DFT results

- Ra2PtScO6 [Fm-3m]: r²SCAN ε$_{1}$ at 633 nm 3.9, ε$_{2}$ at 633 nm 0.60
- K3FeV2O8 [P-3m1]: r2SCAN+U per-atom electron population of the occupied O(2p) states 5.0, band center ε_2p − E$_{VBM}$ of occupied O states -1.93 eV
- RuIrSb6 [C2/m]: r2SCAN+rVV10 resistivity–mean free path product along the worst axis 42.3 ×10⁻¹⁶ Ω m²
- orthorhombic AlPSe$_{4}$ [No. 16]: r2SCAN+rVV10 electron effective mass along [100] 1.1 m0, electron effective mass along [001] 2.6 m0, electron effective mass along b 3.2 m0
- Na2CoFeF8 [Cmmm]: r2SCAN+U sodium electric field gradient (V$_{zz}$) -0.60 ×10²¹ V/m², Na-site field-gradient asymmetry parameter 0.21, absolute value of eQV_zz/h at the sodium nucleus 1.51 MHz, Na NQR frequency ν$_{NQR}$ (highest line) 0.762 MHz, cobalt electric field gradient (V$_{zz}$) 12.2 ×10²¹ V/m², Co-site field-gradient asymmetry parameter 0.18
- orthorhombic scandium vanadium oxide (Sc$_{2}$VO$_{5}$) [No. 33]: r2SCAN+U shifted to the HSE06 gap index of refraction along a at a wavelength of 589 nm 2.21, refractive index along the b axis at 589 nm 2.18, real part of the refractive index for E ∥ c at 589 nm 2.52
- tetragonal Ag$_{2}$InTeSe$_{4}$ [No. 119]: r²SCAN nearest-neighbour In–Se distance 2.80 Å, nearest-neighbour Te–Se distance 2.83 Å, nearest-neighbour Ag–Se distance 2.85 Å
- AgGaO2 [Pna21]: r²SCAN mean net atomic charge of Ag from Bader analysis 0.62 e, mean net atomic charge of Ga from Bader analysis 1.94 e, mean net atomic charge of O from Bader analysis -1.28 e